Simulation summary

When a neutral Au vacancy (next to 11 Au and 1 Ti) in TiAu8 in I4/mmm (27-atom cell, Au-rich) is calculated with HSE06 (remark: doubtful: it includes the strain energy of another functional's geometry), the formation enthalpy is 0.58 eV.